Computed values

Within LC-ωPBE-D3(BJ)/SMD//B3LYP-D4, the aqueous cleavage of the Si-N bond of Si(NHSiH3)(NH2)2-NH2 (a cluster model of silicon nitride) by two HF (3 further explicit waters, etchant at 1 mol/L, its parts already together, associative path) (remark: this method missed its lab check) is found to have a ΔG(separated reactants → reactant complex) at 25 °C of -15.9 kJ/mol, a Gibbs free energy of the first transition state (Si-F bond formation) relative to the separated reactants at 25 °C of -2.7 kJ/mol, a free energy of intermediate 1 (adduct) at 25 °C with respect to the separated reactants of -49.1 kJ/mol, a G(INT2, adduct) − G(separated reactants) at 25 °C of -49.4 kJ/mol, a G(TS2, 2 H transfers) − G(separated reactants) at 25 °C of -46.3 kJ/mol and a G_rel of the 3rd intermediate (adduct, T = 25 °C, zero at isolated reactants) of -80.4 kJ/mol.